Simulation summary

r2SCAN-D4//ωB97X-D3(BJ) run on gas-phase reaction SiH2IOH + H2O → SiH2(OH)2 + HI finished: enthalpy change from reactants to products at 298 K = -24.9 kJ mol⁻¹